When SnSiGe (space group Cm) (+1.6% biaxial strain in the (100) plane, other dimensions held) is calculated with PBE, the mean distance to the nearest neighbour is 2.520 Å, the shortest distance from Ge to its first shell of neighbours is 2.446 Å and the longest distance from Ge to its first shell of neighbours is 2.710 Å.

When monoclinic AuInO₃ (space group #15) (under biaxial strain of -3% in the (010) plane) is calculated with PBE (remark: doubtful), the mean distance to the nearest neighbour is 2.046 Å.

When HfZrN2 (space group P-6m2) (+1.6% biaxial strain in the (0001) plane, other dimensions held) is calculated with LDA, the mean distance to the nearest neighbour is 2.266 Å, the shortest distance from Zr to its first shell of neighbours is 2.284 Å and the longest distance from Zr to its first shell of neighbours is 2.284 Å.

When hexagonal MgC₆ (space group #191) (with the lattice vectors of InC₆) is calculated with PBE, the mean distance to the nearest neighbour is 1.767 Å and the mean distance from the Mg site to its 30 nearest neighbours is 4.213 Å.

We ran PBE+D3(BJ) on CuSnO2 (space group P4mm) (on the lattice of CdSnO2) and found that its mean distance to the nearest neighbour is 2.074 Å and its mean distance from the Cu site to its 4 nearest neighbours is 2.004 Å.

When a sheet of ZrMoS4 (+2.4% biaxial strain in its plane) is calculated with PBE, the mean distance to the nearest neighbour is 2.478 Å, the height between the outermost atoms is 3.128 Å, the shortest distance from S to its first shell of neighbours is 2.455 Å and the longest distance from S to its first shell of neighbours is 2.657 Å.

We ran r²SCAN on ZrV4N5 (space group Immm) (on the lattice of ZrTi4N5) and found that its mean distance to the nearest neighbour is 2.075 Å and its mean distance from the V site to its 6 nearest neighbours is 2.150 Å.

When tetragonal BaNi₂As₂ (+3% uniaxial deformation along [001], cell otherwise fixed) is calculated with PBEsol, the mean distance to the nearest neighbour is 2.553 Å, the shortest distance from Ni to its first shell of neighbours is 2.337 Å and the longest distance from Ni to its first shell of neighbours is 2.337 Å.